Compound; Space group; Case; Theory; Remark; Result
Cu3Al; Pmmn; unsupported (010) film with a thickness of 0.39 nm, made, with the a axis shorter than b, 3 atomic layers, both faces Al/Cu-terminated; RPBE on rescaled r2SCAN geometries; not checked against measurements; "per-atom excess energy E_exc vs. bulk (0 K, extra atoms vs. Al metal) 0.483 eV/atom; 0 K surface excess energy per nominal area with a metallic Al reservoir for off-stoichiometric atoms 1.18 J/m^2"
zincite (zinc oxide); -; Pt_Zn, charge -1, spin 1/2, about Cs symmetry, nucleus: Zn with 4 O at 1.98 to 1.99 Å, 2.85 Å from the atom with the most spin, mean of 2 alike; PBEsol on HSE06 geometries; the isotropic part lacks core polarization; "isotropic part of the zinc-67 hyperfine coupling -1.03 MHz; axial component (A∥ − A_iso)/2 of the ⁶⁷Zn hyperfine tensor 1.07 MHz"
reaction iPr-amd* → CH3CH(CH3)NCCH3* + CH3CH(CH3)N* on Ni/Si-terminated NiSi(010) (axes b < a < c); -; iPr-amd: N,N'-diisopropylacetamidinate; harmonic transition-state theory on RPBE//rev-vdW-DF2; may include a sideways shift of the top layer, which this method favours; "log10 k_f(200 °C) in s⁻¹ 3.2; log10 k_f(300 °C) in s⁻¹ 4.8; log10 k_f(400 °C) in s⁻¹ 6.0; lg(k_rev/s⁻¹) at 300 °C, site-normalised, unit coverages -2.9"
the reaction AlH(CH3)2* → Al(CH3)2* + H* on Al/Ir-terminated IrAl(110) precovered with 7.8 Cl per nm²; -; 1.02 nm² cell; harmonic transition-state theory on optB88-vdW//rev-vdW-DF2; "the same calculation in rev-vdW-DF2 missed its lab check on clean surfaces' barriers; an adsorbed state may be short-lived; it may split as it lands; the saddle has no imaginary mode on a rigid slab; the layer rearranges into a higher form than its reference, and a lower one may exist; the saddle is mainly another motion than the bond's breaking"; "log10 k_f(200 °C) in s⁻¹ 10.7; log10 k_f(300 °C) in s⁻¹ 10.9; log10 k_f(400 °C) in s⁻¹ 11.1"